Formula, Symmetry, Case, Method, Work function Φ [eV], measured
Co3 Cu3 Se8 (10-14) surface, No. 166, no spin, r²SCAN, 5.31, -
dhcp FeH, P63/mmc, (10-13) surface, r²SCAN, 4.46, -
C1 Mo2 (11-21) surface, No. 162, -, r²SCAN, 4.67, C1 Mo2 (phase not stated): work function = 4.74 eV
Y2CrC2, Pnma, (010) surface, r²SCAN, 3.54, -
MnFe2, Fd-3m, (110) surface, r²SCAN, 3.90, -
Cr2Mn3H5, C2/m, (010) surface, r²SCAN, 4.11, -
AlB2-type ZrB2 (10-12) surface, -, -, r²SCAN, 3.85, ZrB2 (P6/mmm): work function = 3.6 eV (thermionic emission)
Pd13 S2 (103) surface, No. 2, -, r²SCAN, 4.96, -
Nb1 Ni4 Ti5 (130) surface, No. 83, no spin, r²SCAN, 4.21, -
B6 Ce1 Fe1 Mn1 (130) surface, No. 44, -, r²SCAN, 3.84, -
Ni8 Sn1 (301) surface, No. 139, -, GGA-PBEsol, 5.03, -
Mg1 Pd2 V2 (001) surface, No. 139, -, GGA-PBEsol, 2.72, -